DFT results

We ran r2SCAN meta-GGA on a tantalum atom occupying an aluminum site in a-Al–O (40 at.% Al and 60 at.% O) (averaged over sites, EF = E_VBM, chemical potentials from bcc Ta and fcc Al) (remark: the same calculation in HSE06 failed its lab check; a learned potential made the glass) and found that its formation energy (charge +2) is -1.42 eV, its formation energy (charge +1) is 1.01 eV, its formation energy (charge 0) is 4.24 eV and its formation energy (charge -1) is 8.05 eV.